First-principles data

an O vacancy near the interface of amorphous Al2O3 on β-Ga2O3(-201), 6.0 Å into the β-Ga2O3 from interface 1 by DFT (r2SCAN) (remark: one site in one model; shallow levels aren't counted) -> most stable charge state q with Fermi level at the valence-band maximum of β-Ga₂O₃ 2 e, preferred charge state for Fermi level at CBM (β-Ga₂O₃) 0.00 e